Computed values

crystal	case	method	length of the new N-Ti bond in the product [Å]
TiN(111) fully covered by F atoms sitting where the next N layer would be	reaction F* + HfCp(NMe2)3 → NMe2* + Hf(C5H5)F(NMe2)2 (HfCp(NMe2)3 = (cyclopentadienyl)tris(dimethylamido)hafnium), surface cell area 0.93 nm²	r2SCAN+rVV10	2.20